First-principles data

Calculations on a neutral rhodium vacancy in Al3RhRu2 (space group No. 164) (36-atom cell) with r2SCAN+D3(BJ)-ATM yield an electronic density of states near the Fermi level (within about 0.4 eV) of 0.465 states/eV per atom.
Calculations on PdCoP (space group No. 129) with DFT-r2SCAN yield an electronic density of states near the Fermi level (within about 0.4 eV) of 0.284 states/eV per atom.
With DFT-r2SCAN, we obtain for MgPd4As2 (space group P1) an electronic density of states near the Fermi level (within about 0.4 eV) of 0.378 states/eV per atom.
Calculations on an arsenic-on-nickel substitution in CrB-type nickel monoboride (1 in 12) with DFT-r2SCAN yield an electronic density of states near the Fermi level (within about 0.4 eV) of 0.391 states/eV per atom.
With DFT-PBEsol, we obtain for an arsenic-on-antimony substitution in PtSbSe (space group No. 156) (1 in 9) an electronic density of states near the Fermi level (within about 0.4 eV) of 0.442 states/eV per atom.
With rVV10, we obtain for an aluminum-on-zinc substitution (12-fold site) in Zn3Zr3N (space group No. 227) (1 in 12) an electronic density of states near the Fermi level (within about 0.4 eV) of 0.654 states/eV per atom.
Calculations on Ta4VRe6Si (space group Amm2) with DFT-r2SCAN yield an electronic density of states near the Fermi level (within about 0.4 eV) of 0.402 states/eV per atom and an enthalpy of mixing ΔH_mix from the Cmmm end members V5Re6Si and Ta5Re6Si of 27.57 meV per atom.
Calculations on a niobium-on-tantalum substitution in MoTaSi2C4 (space group No. 156) (1 in 4) with DFT-HSE06 yield an electronic density of states near the Fermi level (within about 0.4 eV) of 0.260 states/eV per atom.